Computed values

We ran r²SCAN on Zn3PdSr4 (Pmm2, No. 25) and found that its crystallographic density Dx is 4.47 g/cm³, its ΔE vs. competing phases is 0 meV atom⁻¹, its crystal binding energy relative to isolated atoms is 2.29 eV per atom and its density of states at the Fermi level is 0.70 per eV per atom. When the point defect V_{C}^{×} in ZrUC2 (R-3m, No. 166) is calculated with LDA, the total magnetic moment change ΔM upon vacancy formation is 0.00 μB. When SnCaSr (Pnma, No. 62) is calculated with HSE06+D3, the net magnetic moment μ is 0.00 Bohr magnetons per atom. We ran r2SCAN+rVV10 on bismuth manganite (BiMnO3) (C2/c, No. 15) and found that its crystallographic density Dx is 8.62 g/cm³, its ΔE vs. competing phases is 24 meV atom⁻¹ and its crystal binding energy relative to isolated atoms is 4.66 eV per atom. Experimentally, BiMnO3 (perovskite) has a density of 8.43 g/cm³ (from unit-cell volume). We ran HSE06 on CaPr2Te4 (I-42d) (remark: 4f levels left out) and found that its calculated energy gap is 1.71 eV. When Al3NiHf2 (R-3m, No. 166) is calculated with r²SCAN, the formation energy is -0.59 eV per atom. We ran r²SCAN on olivine-type GdNaGeO4 and found that its formation energy is -2.63 eV per atom. When cubic germanium telluride (Fm-3m, No. 225) is calculated with HSE06, the calculated energy gap is 0.49 eV. Experiment gives GeTe (amorphous) an optical gap of 0.5 eV (300 K, photon energy where absorption coefficient is 100 cm-1, optical absorption). When the point defect Cd_{Sb} in La3Sb5O12 (I-43m, No. 217) is calculated with the study of a defect (r2SCAN, against HSE06's band edges), the defect formation energy at mid-gap under the most favorable growth conditions is 1.48 eV and the defect formation energy at mid-gap on the lowest-energy site under the most favorable growth conditions is 0.70 eV. We ran r²SCAN on Ta2TiHfB4 (Pmm2, No. 25) and found that its mean atomic volume is 11.5 Å^3/atom. When the (001) surface of La5CS4 (I4/m) is calculated with RPBE, the RPBE adsorption energy of N is -1.51 eV. We ran HSE06 on barium tetragermanate (BaGe4O9) (P321, No. 150) and found that its calculated smallest direct gap is 5.20 eV. We ran r2SCAN+rVV10 on YSBr (Pmmn, No. 59) and found that its sliding barrier ΔE_slide is 5.66 meV/Å². We ran r²SCAN on PbBiO5As (C2/m, No. 12) and found that its net magnetic moment μ is 0.00 Bohr magnetons per atom. When melilite-type CuSr2Si2O7 is calculated with r²SCAN, the compression modulus is 96 GPa. When the AuHf4C2N(01-15) surface (R-3m, No. 166) is calculated with r²SCAN, the work function φ is 3.41 eV. We ran r2SCAN+rVV10 on zincblende magnesium telluride and found that its shear modulus is 13 GPa and its E-modulus is 36 GPa. When GaAg4Eu (P-6m2, No. 187) is calculated with r²SCAN, the maximum local moment m_max is 6.88 μB, the magnetization is 0.66 T, the absolute value of the spin polarization at EF is 24 % and the ferromagnetic stabilization energy relative to the lowest competing magnetic order is 5 meV per magnetic atom. We ran r2SCAN+rVV10 on CdAg2GeTeSe3 (Cm, No. 8) and found that its formation energy is -0.29 eV per atom. We ran PBEsol on FeMn2Si (F-43m, No. 216) and found that its net magnetic moment μ is 0.00 Bohr magnetons per atom. When Ti5Mg4AgO16 (P1, No. 1) is calculated with r²SCAN, the maximum local moment m_max is 0.30 μB, the magnetization is 0.00 T and the ferromagnetic stabilization energy relative to the lowest competing magnetic order is -17 meV per magnetic atom. When the point defect Fe_{In} in Al3InN4 (Cm, No. 8) is calculated with the study of a defect in HSE06 (with r2SCAN's lattice and size correction), the depth of the defect donor level from the conduction band edge (HSE06 hybrid functional) is 3.18 eV, the HSE06 acceptor ionisation energy of the defect, measured from the top of the valence band is 2.90 eV and the min(ET − EV, EC − ET) for the deepest defect level in HSE06 is 0.64 eV. We ran r²SCAN on Ag4Ba3As4 (Immm, No. 71) and found that its compression modulus is 57 GPa. When the (110) face of strontium aluminum niobate (Sr2AlNbO6) (Fm-3m, No. 225) is calculated with band alignment in G0W0 (on r2SCAN's bands), the G₀W₀ ionisation potential (IP) is 7.99 eV and the G0W0 electron affinity is 2.87 eV. When La5Ir2 (C2/c) is calculated with r²SCAN, the compression modulus is 45 GPa. We ran r2SCAN+rVV10 on Sn8TiPb23Te32 (Cm, No. 8) (remark: the magnetic order is undecided) and found that its net magnetic moment μ is 0.03 Bohr magnetons per atom. We ran r2SCAN+rVV10 on MgAg2Te2 (P-3m1, No. 164) and found that its net magnetic moment μ is 0.00 Bohr magnetons per atom. We ran r²SCAN on the (112) surface of YNiO3 (Pnma) and found that its surface energy γ is 1.50 J m-2. We ran r²SCAN on a dilute Se solute in HfZr3C2 (P-3m1) and found that its ΔH_sol(Se on C site) is -1.76 eV, its E_sol(Se_C) at the solubility limit is 1.58 eV and its volume change per Se atom substituting for C is 10.3 Å³. When the ZnLa3N(100) surface (Pm-3m, No. 221) is calculated with r²SCAN, the surface energy γ is 0.72 J m-2. We ran RPA, on RPBE's structures on the Pt2B(0001) surface (P6_3/mmc, No. 194) and found that its RPA adsorption energy of H is -0.52 eV. When B2 CuSc is calculated with r2SCAN+rVV10, the crystallographic density Dx is 5.37 g/cm³, the ΔE vs. competing phases is -36 meV atom⁻¹, the crystal binding energy relative to isolated atoms is 4.44 eV per atom and the density of states at the Fermi level is 0.61 per eV per atom.